monoclinic HfO2 (P21/c), Lu on Hf's site next to Sn on Hf's site, charge +1, spin 1, about C1 symmetry, nucleus: O with 2 Hf at 2.12 to 2.21 Å and 1 Lu at 2.23 Å, with the most spin; r2SCAN on HSE06 geometries; quadrupole coupling eQVzz/h of ¹⁷O -11.1 MHz; net spin on the atom (in its Voronoi cell) 0.638 electrons
α-Al2O3 (R-3c), Pd on Al's site, charge -2, spin 1/2, about C1 symmetry, nucleus: O with 3 Al at 1.80 to 1.92 Å and 1 Pd at 2.30 Å, 2.3 Å from the atom with the most spin; HSE06 hybrid DFT (remark: the sign means little, as η is near 1); quadrupole coupling eQVzz/h of ¹⁷O 2.21 MHz; field-gradient asymmetry η 0.90
tetragonal SrTiO<sub>3</sub>, Cr dopant on a Ti site (CrTi), charge 0, spin 1, about C1 symmetry, nucleus: O with 1 Cr at 1.81 Å, 1 Ti at 2.12 Å and 2 Sr at 2.63 to 2.67 Å, 1.81 Å from the atom with the most spin; HSE06 hybrid DFT (remark: some of the distortion may be the host's own; the sign means little, as η is near 1); quadrupole coupling eQVzz/h of ¹⁷O 3.30 MHz; field-gradient asymmetry η 0.93
ZrSiO<sub>4</sub> (I4<sub>1</sub>/amd), P-N pair (PSi–NO), charge +1, spin 1/2, about Cs symmetry, nucleus: O with 1 P at 1.54 Å and 2 Zr at 2.20 to 2.42 Å, 2.43 Å from the atom with the most spin; r2SCAN on HSE06 geometries; quadrupole coupling eQVzz/h of ¹⁷O -5.07 MHz; net spin on the atom (in its Voronoi cell) 0.022 electrons
HfZrO<sub>4</sub> (Pc), W-F pair (WHf–FO), polar orthorhombic phase, Hf and Zr in alternate (001) planes, charge -1, spin 1, on the O site with 2 Hf and 1 Zr at a mean 2.11 Å, about C1 symmetry, nucleus: O with 2 Zr at 1.99 to 2.10 Å and 1 W at 2.06 Å, 2.06 Å from the atom with the most spin; PBEsol on HSE06 geometries (remark: the sign means little, as η is near 1); quadrupole coupling eQVzz/h of ¹⁷O -1.74 MHz
periclase (MgO), Cd dopant on a Mg site (CdMg), charge +1, spin 1/2, about D2h symmetry, nucleus: O with 5 Mg at 2.03 to 2.12 Å and 1 Cd at 2.22 Å, 3.08 Å from the atom with the most spin, mean of 2 alike; r2SCAN on HSE06 geometries; quadrupole coupling eQVzz/h of ¹⁷O -0.77 MHz; net spin on the atom (in its Voronoi cell) 0.000 electrons
hafnon (HfSiO<sub>4</sub>), Co dopant on a Hf site (CoHf), charge -1, spin 2, about C2v symmetry, nucleus: O with 1 Si at 1.63 Å, 1 Co at 2.03 Å and 1 Hf at 2.23 Å, 2.03 Å from the atom with the most spin, mean of 2 alike; r2SCAN on HSE06 geometries (remark: the sign means little, as η is near 1); quadrupole coupling eQVzz/h of ¹⁷O 2.72 MHz
wurtzite ZnO (P6<sub>3</sub>mc), S-N pair (SO–NO), charge +2, spin 1/2, about C1 symmetry, nucleus: O with 4 Zn at 1.95 to 2.00 Å, 3.85 Å from the atom with the most spin; r2SCAN on HSE06 geometries; quadrupole coupling eQVzz/h of ¹⁷O -0.99 MHz; net spin on the atom (in its Voronoi cell) 0.048 electrons
β-Ga<sub>2</sub>O<sub>3</sub> (C2/m), Mg-C pair (MgGa–CO), charge 0, spin 1/2, on the O site with 3 Ga at a mean 1.91 Å and the Ga site with 6 O at a mean 2.00 Å, about C1 symmetry, nucleus: O with 3 Ga at 1.82 to 2.00 Å, 2.74 Å from the atom with the most spin; r2SCAN on HSE06 geometries; quadrupole coupling eQVzz/h of ¹⁷O 4.54 MHz; net spin on the atom (in its Voronoi cell) 0.029 electrons
cubic Y<sub>2</sub>O<sub>3</sub> (Ia-3), Zn dopant on an Y site (ZnY), charge 0, spin 1/2, on the Y site with 6 O at a mean 2.28 Å, about C1 symmetry, nucleus: O with 4 Y at 2.26 to 2.37 Å, 2.79 Å from the atom with the most spin; r2SCAN on HSE06 geometries (remark: a lower, rearranged state exists; the sign means little, as η is near 1); quadrupole coupling eQVzz/h of ¹⁷O 1.39 MHz
monoclinic ZrO<sub>2</sub> (P2<sub>1</sub>/c), vacancy-Sc pair (VO–ScZr), charge 0, spin 1/2, on the O site with 3 Zr at a mean 2.09 Å, about C1 symmetry, nucleus: O with 3 Zr at 2.11 to 2.30 Å and 1 Sc at 2.22 Å, 4.44 Å from the atom with the most spin; r2SCAN on HSE06 geometries; quadrupole coupling eQVzz/h of ¹⁷O 0.92 MHz; net spin on the atom (in its Voronoi cell) 0.052 electrons
rutile TiO2 (P42/mnm), Zn on Ti's site, charge -1, spin 1/2, about Cs symmetry, nucleus: O with 2 Ti at 2.09 Å and 1 Zn at 2.11 Å, with the most spin; r2SCAN on HSE06 geometries (remark: this charge is never the stable one); quadrupole coupling eQVzz/h of ¹⁷O -12.9 MHz; net spin on the atom (in its Voronoi cell) 0.814 electrons
α-quartz SiO2 (P3221), Ir on Si's site, charge -1, spin 1, about C2 symmetry, nucleus: O with 2 Si at 1.60 to 1.62 Å, 4.34 Å from the atom with the most spin, mean of 2 alike; r2SCAN on HSE06 geometries; quadrupole coupling eQVzz/h of ¹⁷O -4.72 MHz; net spin on the atom (in its Voronoi cell) 0.004 electrons